According to HSEsol, Mn3TeO6 [R-3, rhombohedral] has a net magnetic moment μ of 1.5 μB per atom.

At the SCAN+rVV10 level, NbW4Mo5 [P4/mmm, tetragonal] (+1% uniaxial strain along [001]) (remark: doubtful) shows a DOS within ~0.2 eV of E_F of 0.574 states/eV per atom.

At the PBEsol level, HfZrMo4O16 [C2, monoclinic] (+0.5% biaxial strain in the (001) plane) shows an optical transition energy (median) of 6.377 eV, a strain energy of 0.278 meV atom⁻¹ and an average in-plane normal stress (+ tensile, − compressive) of 0.973 GPa.

According to r2SCAN, Nb2CrFe3 [P63/mmc, hexagonal] (remark: doubtful) has a V/N of 14 Å^3/atom.

According to PBEsol, MnFeCo2Ni [Fmm2, orthorhombic] (+1.2% biaxial strain in the (001) plane) has a V/N of 11 Å^3/atom.

According to GW (G0W0@PBEsol), K2MgCl2I2 [I4/mmm] (at 1.5 GPa) has a strong-absorption onset (α = 10 μm⁻¹) of 7.280 eV, a reflectivity R(λ = 589 nm) of 7.314 %, a real part of the complex refractive index at 589 nm of 1.741, a 589 nm extinction coefficient of 0.000, a real part of the complex refractive index at 193 nm of 2.122 and a 193 nm extinction coefficient of 0.063.

According to PBEsol, Y6NbS12 [R-3] has an E_form of -1.8 eV/atom.

At the HSE06 level, Ta3Ni [Pm-3n] (remark: doubtful: it includes the strain energy of another functional's geometry) shows an E_form of 0.0 eV/atom.

According to r2SCAN, TiNbMo2N4 [P-3m1, trigonal] (remark: doubtful: the average over energy may be far from the value at the Fermi level itself, and can even change the other way) has a DOS within ~0.4 eV of E_F of 0.527 states/eV per atom.

At the PBE+U level, Gd3Co6Ga2 [Im-3m] shows a net magnetic moment μ of 1.5 μB per atom.

At the PBEsol level, Pt2NiCo3 [C2/m, monoclinic] shows a net magnetic moment μ of 1.1 μB per atom.

At the LAK level, CoNiAl12 [P-1, triclinic] (+1.2% uniaxial strain along [001]) shows a computed band gap of 0.0 eV.

At the MEAM (force field) level, 36H-SiC [P3m1] (-0.75% biaxial strain in the (0001) plane) shows a strain energy of 2.100 meV atom⁻¹ and an average in-plane normal stress (+ tensile, − compressive) of -4.362 GPa.

According to r2SCAN, Zr6SnBi2 [P-62m, hexagonal] has a V/N of 24 Å^3/atom.

At the LDA level, C4H8N10O8 [P-1, triclinic] (-0.8% biaxial strain in the (010) plane) (remark: doubtful) shows a hole effective mass (harmonic mean over directions) of 6.411 m0.

According to HSEsol, La3Au2Sn4 [C2/m, monoclinic] has a computed band gap of 0.0 eV.